According to rev-vdW-DF2, the CCH2CHC adsorbate on Rh(211) has a q_Bader(ads) of -0.52 e, an adsorbate-induced work function change, one adsorbate per 1.07 nm² of -0.44 eV and a harmonic ν_max of the adsorbate of 2987 cm⁻¹.

According to HSE06 (relaxed in HSE06), a substitutional fluorine impurity (F_O) in amorphous In-Ga-Zn-O of composition In:Ga:Zn = 1:3:2 (O site, d(Ga–O) = 1.82, 1.88 Å and d(Zn–O) = 1.94 Å in the defect-free cell) (remark: a learned potential made the glass; not checked against measurements; one site in one model) has an O vacancy filling energy relative to ½F2 (q = 0 empty, q = +1 filled, E_F at the CBM, negative if exothermic) of -3.81 eV and an O vacancy filling energy relative to ½F2 (q = +2 empty, q = +1 filled, E_F at the CBM, negative if exothermic) of -5.22 eV.

At the r2SCAN+rVV10 level, a zero-bias junction of FE HfO2(001) (Pca2_1) with C-terminated TaC(111) on both sides (8 cation planes thick, rock-salt TaC strained to fit the film, single domain, polarization counted from cubic fluorite, at the interface that the polarization points away from) (remark: not checked against measurements; an electrode reconstructed; an interface reacted) shows a surface density of contacts between the film's O and the electrode's C of 5.1 per nm², a minimum O(film)–C(electrode) interatomic distance d_min of 1.30 Å, an avg. contact length, film O to electrode C of 1.34 Å, a surface density of contacts between the film's O and the electrode's Ta of 8.9 per nm², a minimum O(film)–Ta(electrode) interatomic distance d_min of 2.06 Å and an avg. contact length, film O to electrode Ta of 2.18 Å.

At the ωB97X-D3(BJ) level, gaseous TaCl4(OSiH3)⁻ (doublet, anion of: tetrachloro(siloxo)tantalum) shows a shortest centre–ligand Ta–Cl bond distance of 2.350 Å, a longest Ta–Cl distance from the central atom to a ligand of 2.439 Å, a distance between the tantalum and oxygen atoms of 1.893 Å, a smallest angle between two Ta–Cl bonds at the same Ta atom of 90 °, a maximum Cl–Ta–Cl valence angle of 179 ° and a Cl-Ta-O bond angle (min.) of 88 °.

According to PBEsol at r2SCAN's lattice, phosphorus incorporated on the silicon sublattice (PSi) in 3C-silicon carbide (3C polytype, +1 charge state, T_d symmetry) has an average P–C bond length over 4 bonds to the defect P of 1.820 Å.

According to r2SCAN molecular dynamics, the recoil ejection of F from the surface of initially bare Si(100), with buckled dimers (p(2×2)), then modified (added F: 13.5 per nm²) (kick along the outward normal to the F atom, which has 1 F-Si bond to the surface and is outermost, 1.18 nm² cell at 0 K, one trajectory after a recoil of 7.563 eV) has a potential energy gained by the system at time 6.35 fs of 1.33 eV, a potential energy gained by the system at time 13.66 fs of 2.95 eV, a potential energy gained by the system at time 22.48 fs of 4.21 eV, a potential energy gained by the system at time 33.31 fs of 5.17 eV, a potential energy gained by the system at time 46.34 fs of 5.86 eV and a potential energy gained by the system at time 61.37 fs of 6.18 eV.

At the HSE06 on r2SCAN+rVV10 geometries level, co-substituted Sc_Al–O_N pair at the 180° (10-10) DW in wurtzite-phase AlN (zigzag IDB*, defect charge +1 e, positions (0.333, 0.667, 0) and (-0.333, 0.333, 0) in fractions of the non-polar parent unit cell, 1 defect/93 Å² of domain wall, wall constrained to stay flat while moving) (remark: not checked against measurements) shows a domain-wall motion barrier without the defect, for the same wall area of 3.071 eV.

According to r2SCAN meta-GGA, (0001) cleavage with H occupying interstitial sites on the fracture plane in ruthenium (Ru) (No. 194) (H coverage of the plane 15.79 atoms nm⁻² or 1 per primitive 1×1 cell, no net cell charge, cleavage through a 2.13 Å interlayer gap) has an unrelaxed cleavage energy at full separation of 3.595 J/m².

According to LAK ΔSCF on r2SCAN geometries, an In atom (with a share of the trapped electrons; neighbours O at 2.12, 2.16, 2.18 and 2.20 Å; nearest metal In at 3.09 Å; 2.07 Å from the defect) at an O vacancy (charge 0; the missing O was bonded to 3 In and 1 Zn; nearest metals In at 1.7 Å, In at 2.1 Å, Zn at 2.4 Å, In at 2.7 Å and Zn at 3.1 Å) in In-Ga-Zn oxide (amorphous, 4:2:3 metal atomic ratio) (remark: not checked against measurements; a learned potential made the glass; it may ionize in a larger cell) has an indium 3d core-level binding energy minus its mean value in the film without defects of -0.80 eV.

According to r2SCAN meta-GGA, an O atom (bonded to 2 Ga and 1 Zn; 3.27 Å from the defect) at an O vacancy holding one H (charge +1; as H on metal; the missing O was bonded to 2 In, 1 Ga and 1 Zn; nearest metals In at 2.1 Å, Zn at 2.2 Å, In at 2.2 Å, Ga at 2.4 Å and In at 3.6 Å) in amorphous In-Ga-Zn oxide (In:Ga:Zn = 10:1:1) (remark: not checked against measurements; a learned potential made the glass; without the cell's charged background, about 0.2 eV higher per unit of positive charge; with the core hole its sign may differ) has an initial-state O 1s core-level shift (CLS) from the mean O binding energy in the defect-free film of 0.47 eV and an initial-state O 1s core-level shift (CLS) from the same atom's binding energy in the pristine structure of 0.05 eV.

According to DD-r2SCAN, a nitrogen interstitial (N_i) in beta-gallium oxide (spin-polarized, total moment 0 μB at charge state +3 and 1 μB at charge state +2, not the lowest-energy structure but a metastable one at charge state +3) (remark: the same atoms are lower as another defect; the host also self-traps holes; such values missed their lab check) has a vertical optical emission energy, defect to valence band, charge +2 before capture of 0.11 eV and an E_opt (vertical), hole photoionization to the valence band from charge +3 of 3.49 eV.

According to rev-vdW-DF2//r2SCAN+rVV10, the reaction O-H* + Hf(NMe2)4 → O-Hf(NMe2)3* + HNMe2 (Hf(NMe2)4 = tetrakis(dimethylamido)hafnium) at a full inhibitor layer of acetic acid (bound by AcOH + OH* → C2H3O2* + H2O; 0.7 per nm²) on methylated a-SiO2 representing SiOCH, with surface densities of 2.8 nm⁻² for Si-CH3 and 1.4 nm⁻² for OH (1.45 nm² surface unit cell) (remark: not checked against measurements; one patch of a glass that a learned potential made; the slab may have a lower form) has a reaction energy from the separated reactants to the adsorbed products of -1.33 eV and a ΔE, separated reactants → separated products of -0.70 eV.

At the scalar-relativistic r2SCAN level, an isolated neutral Ar–Nb atom pair (lowest unrestricted SCF solution located) shows an excess of α over β electrons at an interatomic distance of 1.2 Å of 5, an excess of α over β electrons at an interatomic distance of 1.3 Å of 3, an excess of α over β electrons at an interatomic distance of 1.4 Å of 5, an excess of α over β electrons at an interatomic distance of 1.5 Å of 5, an excess of α over β electrons at an interatomic distance of 1.6 Å of 5 and an excess of α over β electrons at an interatomic distance of 1.8 Å of 5.

According to rev-vdW-DF2, cyclo[CH(SiCl2)CHCHCHCH]/HfSi(210) (Si termination, b < c < a) (remark: this method missed its lab check) has a formation energy relative to HCl(g), SiH4(g), CH4(g) and H2(g) of 1.97 eV.

At the binary-encounter-Bethe (BEB) theory on Hartree-Fock orbitals with an ωB97M-V threshold level, gaseous SiF(OMe)2 (name: fluorodimethoxosilicon) (remark: not checked against measurements) shows a Maxwellian electron-impact ionization rate coefficient at T_e = 2 eV of 2.3e-16 m³/s, a Maxwellian electron-impact ionization rate coefficient at T_e = 3 eV of 1.6e-15 m³/s, a Maxwellian electron-impact ionization rate coefficient at T_e = 5 eV of 1.1e-14 m³/s and a Maxwellian electron-impact ionization rate coefficient at T_e = 10 eV of 6.4e-14 m³/s.

According to rev-vdW-DF2, CHCHCHC adsorbed on Si-terminated tetragonal MoSi2(112) (remark: this method missed its lab check) has a formation energy relative to CH4(g) and H2(g) of 4.34 eV.